[r²SCAN+rVV10 with HSE06 band edges] cubic ordered AlSb0.75As0.25 (P-43m), interstitial oxygen atom (O_i), chemically ordered alloy, elemental reservoirs (Δμi = 0 for all species) (remark: a lower state may be missing; not checked against measurements): defect formation energy with EF halfway between the VBM and CBM = -2.26 eV, most stable charge state with the Fermi level at midgap = -2 e